Calculated properties

amorphous oxide with a metal composition of In:Ga:Zn = 10:1:1, In atom (with a share of the trapped electrons; neighbours O at 2.13, 2.19, 2.30, 2.35 and 2.58 Å; nearest metal In at 3.20 Å; 2.01 Å from the defect) at an O vacancy (charge 0; the missing O was bonded to 4 In; nearest metals In at 1.8 Å, In at 2.0 Å, In at 2.4 Å, In at 2.7 Å and In at 3.9 Å) by LAK ΔSCF on r2SCAN geometries (remark: not checked against measurements; a learned potential made the glass) => indium 3d core-level binding energy minus its mean value in the film without defects 0.06 eV
amorphous oxide with a metal composition of In:Ga:Zn = 2:1:2, nearest metal to an H on metal at an O vacancy holding two H (charge 0) by LAK ΔSCF on r2SCAN geometries (remark: not checked against measurements; a learned potential made the glass; some sites include a lasting rearrangement of the glass) => In 3d binding energy minus its mean value in the defect-free film (averaged over 7 In sites) -0.09 eV, In 3d XPS binding-energy shift from the element's average in the defect-free film (lowest of 7 sites occupied by In) -0.39 eV, XPS binding-energy shift of In 3d from the indium average in the defect-free film (highest value among 7 sites where the probed atom is In) 0.15 eV, dispersion (1 s.d.) of indium 3d core-level shifts among the 7 such sites occupied by indium 0.16 eV
amorphous In-Ga-Zn oxide (In:Ga:Zn = 4:1:1), In atom (with a share of the trapped electrons; neighbours O at 2.13, 2.19, 2.21 and 2.24 Å; nearest metal In at 2.87 Å; 4.19 Å from the defect) at interstitial H (charge -1; as a hydroxyl; nearest metals In at 2.5 Å, In at 2.5 Å, Zn at 2.5 Å, In at 2.8 Å and In at 3.0 Å) by r2SCAN ΔSCF (remark: not checked against measurements; a learned potential made the glass; metals trap two of the electrons, and in HSE06 such forms are almost never as stable as charge +1; includes a lasting rearrangement of the glass; without the cell's charged background, about 0.2 eV higher per unit of positive charge) => indium 3d core-level binding energy minus its mean value in the film without defects -0.04 eV
non-crystalline In-Ga oxide of metal composition In:Ga = 3:1, In atom (neighbours O at 2.07, 2.09, 2.15, 2.20 and 2.21 Å; nearest metal In at 3.28 Å), defect-free, quenched sample 5 by HSE06 ΔSCF on r2SCAN geometries (remark: not checked against measurements; a learned potential made the glass) => indium 3d core-level binding energy minus its mean value in the film without defects 0.30 eV
non-crystalline In-Ga oxide of metal composition In:Ga = 2:1, In atom (neighbours O at 2.06, 2.13, 2.13, 2.18, 2.22 and 2.30 Å; nearest metal In at 3.16 Å), defect-free, quenched sample 7 by r2SCAN ΔSCF (remark: not checked against measurements; a learned potential made the glass) => indium 3d core-level binding energy minus its mean value in the film without defects -0.28 eV
amorphous oxide with a metal composition of In:Ga:Zn = 3:1:1, In atom (with a share of the trapped electrons; neighbours O at 2.03, 2.10 and 2.21 Å; nearest metal In at 2.71 Å; 3.85 Å from the defect) at interstitial H (charge -1; as a hydroxyl; nearest metals Zn at 2.4 Å, Zn at 2.7 Å, In at 2.7 Å, In at 2.9 Å and In at 2.9 Å) by r2SCAN ΔSCF (remark: not checked against measurements; a learned potential made the glass; metals trap two of the electrons, and in HSE06 such forms are almost never as stable as charge +1; includes a lasting rearrangement of the glass; without the cell's charged background, about 0.2 eV higher per unit of positive charge) => indium 3d core-level binding energy minus its mean value in the film without defects -0.27 eV
amorphous Al2O3 on amorphous In3GaZn2O8, In atom (bonded to 5 O at 2.06 to 2.31 Å and 1 F at 2.27 Å; bonded to the added F; 6.6 Å into the amorphous In3GaZn2O8 from the other interface) at an O vacancy with added 2 F (charge 0; 6.6 Å into the amorphous In3GaZn2O8 from the interface) in a stack by r2SCAN ΔSCF on HSE06 geometries (remark: atoms' shifts narrowly missed their lab check; one small model of the interface; includes a wider rearrangement of the stack) => core-level shift (CLS) of In 3d from its mean binding energy inside the pristine (defect-free) amorphous In₃GaZn₂O₈ 0.05 eV
amorphous HfO2 on amorphous In3GaZn2O8, In atom (bonded to 5 O at 2.09 to 2.25 Å; 2.4 Å from the defect's centre; 0.5 Å into the amorphous In3GaZn2O8 from the interface) at an O vacancy with added 2 H (charge +4; 2.1 Å into the amorphous In3GaZn2O8 from the interface) in a stack by r2SCAN ΔSCF on HSE06 geometries (remark: atoms' shifts narrowly missed their lab check; one small model of the interface; includes a wider rearrangement of the stack; the passivant doesn't stay bonded at the defect) => defect-induced shift in the In 3d binding energy of the same atom 1.35 eV
non-crystalline In-Zn oxide of metal composition In:Zn = 1:1, metal with a share of the trapped electrons at an O vacancy holding one H (charge -1; with two electrons trapped on metals) by r2SCAN ΔSCF (remark: not checked against measurements; a learned potential made the glass; without the cell's charged background, about 0.2 eV higher per unit of positive charge; most sites may ionize in a larger cell; some sites aren't minima in HSE06; most sites are probably less stable than at charge +1) => In 3d binding energy minus its mean value in the defect-free film (averaged over 20 In sites) -0.43 eV, In 3d XPS binding-energy shift from the element's average in the defect-free film (lowest of 20 sites occupied by In) -0.86 eV, XPS binding-energy shift of In 3d from the indium average in the defect-free film (highest value among 20 sites where the probed atom is In) 0.03 eV, average In 3d binding energy shift of the 10 In atoms coordinated by 4 O, with respect to the In average in the defect-free film -0.43 eV, average In 3d binding energy shift of the 4 In atoms coordinated by 5 O, with respect to the In average in the defect-free film -0.48 eV
a-InGaZnO₄, metal with a share of the trapped electrons at an O vacancy holding one H (charge -1; with two electrons trapped on metals) by LAK ΔSCF on r2SCAN geometries (remark: not checked against measurements; a learned potential made the glass; without the cell's charged background, about 0.2 eV higher per unit of positive charge; most sites may ionize in a larger cell; some sites aren't minima in HSE06; some sites include a lasting rearrangement of the glass; most sites are probably less stable than at charge +1) => average In 3d binding energy shift of the 8 In atoms coordinated by 5 O, with respect to the In average in the defect-free film -0.43 eV
amorphous oxide with a metal composition of In:Ga:Zn = 2:3:1, In atom (with a share of the trapped electrons; neighbours O at 2.14, 2.17 and 2.30 Å; nearest metal Zn at 2.74 Å; 1.99 Å from the defect) at an O vacancy with one H 3.0 Å away (charge -1; as H on metal; the missing O was bonded to 2 Ga and 1 Zn; the metals nearest to the vacant site are Zn at 1.8 Å, In at 2.0 Å, In at 2.5 Å, Ga at 3.3 Å and Ga at 3.5 Å) by HSE06 ΔSCF on r2SCAN geometries (remark: not checked against measurements; a learned potential made the glass; metals trap two of the electrons, and in HSE06 such forms are almost never as stable as charge +1; includes a lasting rearrangement of the glass; without the cell's charged background, about 0.2 eV higher per unit of positive charge) => indium 3d core-level binding energy minus its mean value in the film without defects -0.42 eV
amorphous In-Zn oxide (In:Zn = 2:1), In atom (neighbours O at 2.10, 2.12, 2.15, 2.29 and 2.58 Å; H at 1.99 Å; nearest metal In at 3.25 Å; 1.99 Å from the defect) at interstitial H (charge -1; as H on metal; nearest metals In at 2.0 Å, In at 2.1 Å, In at 2.8 Å, In at 3.0 Å and Zn at 3.0 Å) by LAK ΔSCF on r2SCAN geometries (remark: not checked against measurements; a learned potential made the glass; usually not the lowest form at this charge; includes a lasting rearrangement of the glass; without the cell's charged background, about 0.2 eV higher per unit of positive charge) => indium 3d core-level binding energy minus its mean value in the film without defects -0.09 eV
amorphous oxide with a metal composition of In:Ga:Zn = 3:1:2, In atom (with a share of the trapped electrons; neighbours O at 2.17, 2.26, 2.30 and 2.36 Å; nearest metal Zn at 2.75 Å; 2.96 Å from the defect) at interstitial H (charge -1; as a hydroxyl; nearest metals In at 2.5 Å, In at 2.6 Å, Zn at 2.6 Å, Zn at 2.7 Å and Zn at 2.7 Å) by r2SCAN ΔSCF (remark: not checked against measurements; a learned potential made the glass; metals trap two of the electrons, and in HSE06 such forms are almost never as stable as charge +1; includes a lasting rearrangement of the glass; without the cell's charged background, about 0.2 eV higher per unit of positive charge) => indium 3d core-level binding energy minus its mean value in the film without defects -0.32 eV
non-crystalline In-Ga oxide of metal composition In:Ga = 1:5, In atom (with a share of the trapped electrons; neighbours O at 2.17, 2.22, 2.24, 2.31 and 2.31 Å; nearest metal Ga at 2.66 Å; 3.66 Å from the defect) at interstitial H (charge -1; as a hydroxyl; nearest metals Ga at 2.4 Å, Ga at 2.6 Å, Ga at 2.7 Å, Ga at 2.7 Å and Ga at 2.8 Å) by r2SCAN ΔSCF (remark: not checked against measurements; a learned potential made the glass; metals trap two of the electrons, and in HSE06 such forms are almost never as stable as charge +1; without the cell's charged background, about 0.2 eV higher per unit of positive charge) => indium 3d core-level binding energy minus its mean value in the film without defects -0.30 eV
amorphous oxide with a metal composition of In:Ga:Zn = 3:2:1, nearest metal to an H on metal at an O vacancy holding one H (charge +1) by r2SCAN ΔSCF (remark: not checked against measurements; a learned potential made the glass; without the cell's charged background, about 0.2 eV higher per unit of positive charge; some sites include a lasting rearrangement of the glass) => In 3d XPS binding-energy shift from the element's average in the defect-free film (lowest of 10 sites occupied by In) -0.25 eV, XPS binding-energy shift of In 3d from the indium average in the defect-free film (highest value among 10 sites where the probed atom is In) 0.81 eV, In 3d core-level binding energy shift relative to the In average in the defect-free film, averaged over the 4 sites bonded to 4 O and 1 H 0.22 eV, In 3d core-level binding energy shift relative to the In average in the defect-free film, averaged over the 6 sites bonded to 5 O and 1 H 0.01 eV
amorphous oxide with a metal composition of In:Ga:Zn = 1:4:1, In atom (with a share of the trapped electrons; neighbours O at 2.14, 2.19, 2.25 and 2.58 Å; H at 2.10 Å; nearest metal Ga at 2.63 Å; 1.72 Å from the defect) at an O vacancy holding one H (charge -1; as H on metal; the missing O was bonded to 1 In and 2 Ga; nearest metals In at 1.7 Å, Ga at 1.9 Å, Ga at 1.9 Å, Ga at 3.2 Å and Ga at 3.6 Å) by HSE06 ΔSCF on r2SCAN geometries (remark: not checked against measurements; a learned potential made the glass; metals trap two of the electrons, and in HSE06 such forms are almost never as stable as charge +1; without the cell's charged background, about 0.2 eV higher per unit of positive charge) => indium 3d core-level binding energy minus its mean value in the film without defects -0.33 eV